Calculated properties

We ran PBE0-D3(BJ) on gaseous TaCl4(dmae) (dmae: 2-dimethylaminoethoxo) and found that its dipole moment of the molecule, μ is 6.67 D, its HOMO level is -8.17 eV, its computed H-L gap is 5.34 eV, its ZPE is 400.2 kJ/mol, its standard molar entropy at 298 K is 509 J/(mol K) and its harmonic vibrational frequency of the most intense IR band is 1150 cm^-1.